{"formula": "SrC2 (strontium carbide)", "sg": "P3121, No. 152", "xc": "a search for surface states (r²SCAN)", "calculated band gap narrowing due to unoccupied surface states [eV]": 0.00, "calculated energy by which filled surface states extend into the bandgap [eV]": 0.25, "calculated energy range of the band gap covered by surface states [eV]": 0.25}
{"formula": "GaAlSb2", "sg": "P-4m2", "xc": "a search for surface states (r²SCAN+rVV10)", "remark": "may differ on a face or cut of like energy", "calculated band gap narrowing due to unoccupied surface states [eV]": 0.02, "calculated energy by which filled surface states extend into the bandgap [eV]": 0.00, "calculated energy range of the band gap covered by surface states [eV]": 0.02}
{"formula": "Mg7Zn3O10", "sg": "P-6m2", "xc": "a search for surface states (r²SCAN)", "remark": "may differ on a face or cut of like energy", "calculated band gap narrowing due to unoccupied surface states [eV]": 0.36, "calculated energy by which filled surface states extend into the bandgap [eV]": 0.00, "calculated energy range of the band gap covered by surface states [eV]": 0.36}
{"formula": "calcium scandium aluminum oxide (CaScAl3O7)", "sg": "P21/c, No. 14", "xc": "a search for surface states (r²SCAN)", "remark": "may differ on a face or cut of like energy", "calculated band gap narrowing due to unoccupied surface states [eV]": 0.04, "calculated energy by which filled surface states extend into the bandgap [eV]": 0.00, "calculated energy range of the band gap covered by surface states [eV]": 0.04}
{"formula": "CdBeSe2", "sg": "P41212", "xc": "a search for surface states (r²SCAN+rVV10)", "calculated band gap narrowing due to unoccupied surface states [eV]": 0.00, "calculated energy by which filled surface states extend into the bandgap [eV]": 0.00, "calculated energy range of the band gap covered by surface states [eV]": 0.00}